Calculated properties

| Formula | System | Theory | Remark | Result |
|---|---|---|---|---|
| Be₂Fe/ZnO (0001) | - | r2SCAN with HSE06 band edges | this method failed its lab check | electron Schottky barrier -0.91 eV; hole Schottky barrier 3.41 eV |
| monolayer PdS2 on Bi(0001) | - | r2SCAN+rVV10 with HSE06 band edges | this method failed a lab check: a barrier's change between two contacts, against spectra | electron Schottky barrier 0.412 eV; hole Schottky barrier 1.825 eV |
| P6/mmm TaB2(10-12) on F-43m CdTe(110) | - | r2SCAN+rVV10 with HSE06 band edges | this method failed a lab check: a barrier's change between two metals on one substrate | electron Schottky barrier 0.07 eV; hole Schottky barrier 1.22 eV |
| Rh/ZnO (0001̄) | - | r2SCAN with HSE06 band edges | this method failed its lab check | electron Schottky barrier 0.23 eV; hole Schottky barrier 2.27 eV |
| Cr₃Ge/H-terminated diamond (110) | - | r2SCAN with HSE06 band edges | this method failed its lab check | electron Schottky barrier 4.95 eV; hole Schottky barrier 0.34 eV |
| Sn4As3 on 6H-SiC(000-1) | - | r2SCAN with HSE06 band edges | this method failed its lab check | electron Schottky barrier 1.89 eV; hole Schottky barrier 1.02 eV |
| α-Pt₂Si (100)/trigonal BaMg₂Bi₂ (101̄1) Schottky contact | - | r2SCAN+rVV10 with HSE06 band edges | this method failed a lab check: a barrier's change between two metals on one substrate | electron Schottky barrier 0.37 eV |
| cubic ZrRu (110)/tetragonal AlInP₂ (112) [zincblende (110)] Schottky contact | - | r2SCAN+rVV10 with HSE06 band edges | this method failed a lab check: a barrier's change between two metals on one substrate | electron Schottky barrier 0.76 eV; hole Schottky barrier 1.43 eV |
| TaCr₂/GaN (0001̄) | - | r2SCAN with HSE06 band edges | this method failed its lab check | electron Schottky barrier 0.53 eV; hole Schottky barrier 2.62 eV |
| hydrogen interstitial at the NiGe(101)/Ge(111) interface | sheet concentration of 1.79×10¹⁴ atoms/cm² | r2SCAN meta-GGA | the Fermi level reaches a band edge; an idealized interface; this method failed its lab check | electron barrier height 0.36 eV; hole Schottky barrier height 0.00 eV |
| Gd3Si5 on Si(001), with segregated Mg | - | r2SCAN with HSE06 band edges | this method failed its lab check; 4f levels left out | electron Schottky barrier 0.23 eV; hole Schottky barrier 0.89 eV |
| interface between a-Sc₂Si₂O₇ and GaN | - | r2SCAN with hybrid band edges | a learned potential made the glass; this method failed a lab check: barrier for electrons | conduction band lineup (Sc₂Si₂O₇ measured from GaN) 2.729 eV |